First-principles data

Task: estimate the HSE12s result for Nb substituting for Si (Nb_{Si}) in orthorhombic platinum silicide [Pnma, no. 62] (1 of 16 replaced).
Answer: density of states within about 0.4 eV of the Fermi energy 0.206 states/eV per atom

Q: What does HSE06 give for Hf2ZrTaFe8 [P3m1, no. 156]?
A: The formation energy is -0.12 eV/atom.

Q: What does HSE06 give for Rb substituting for Cs (Rb_{Cs}) in Cs2PdI2Cl4 [I4/mmm, no. 139] (1 of 8 replaced)?
A: The calculated largest eigenvalue gap in the neighborhood of the Fermi level is 1.695 eV and the calculated electronic gap between occupied and empty levels is 1.695 eV.

Task: estimate the HSE06+D3 result for Te4BiAs3Cl4 [Cm, no. 8].
Answer: density 5.232 g/cm3, average distance from each atom to its closest neighbor 2.722 Å, unit-cell parameter a 26.32 Å, unit cell dimension b 3.953 Å, c lattice constant 6.848 Å and β (conventional cell) 104.7 °